Computed values

At the BEEF-vdW level, a MgTiCuIn(110) slab in P4mm, tetragonal (8.5 Å film) (remark: doubtful: it includes the strain energy of another functional's geometry) shows a surface energy γ of 1.05 J m-2.
At the r2SCAN+rVV10 level, a Sc₄Co₂Cu(0001) slab in R-3m, rhombohedral (14.1 Å film) shows a surface energy γ of 1.27 J m-2.
At the HISS level, a PbSbO₂I(100) slab in Cmcm, orthorhombic (11.5 Å film) (remark: doubtful: it includes the strain energy of another functional's geometry) shows a surface energy γ of 0.37 J m-2.
At the HISS level, a Pt₅NiGe₃(010) slab in Amm2, orthorhombic (17.3 Å film) (remark: doubtful: it includes the strain energy of another functional's geometry) shows a surface energy γ of 1.50 J m-2.